DFT results

formula & case & theory & result \\
\hline
wurtzite-type Al$_{0.67}$Sc$_{0.33}$N doped with titanium on 8.33% of the cation sites and carbon on 8.33% of the anion sites & stress-free, one Al$_{28}$Sc$_{16}$Ti$_{4}$C$_{4}$N$_{44}$ SQS, homogeneous ferroelectric reversal along the path through the layered-hexagonal nonpolar reference & r²SCAN+rVV10 & volume per cation site (at the transition state) 22.44 Å³; c/a ratio (at the transition state) 1.286; calculated band gap (at the transition state) 1.21 eV \\
antipolar orthorhombic (Pbca) ZrO2 with N on 3.12% of the anion sites and Cl on 3.12% of the anion sites & unstrained Zr$_{32}$O$_{60}$N$_{2}$Cl$_{2}$ supercell & r²SCAN+rVV10 & volume per cation site 34.33 Å³ \\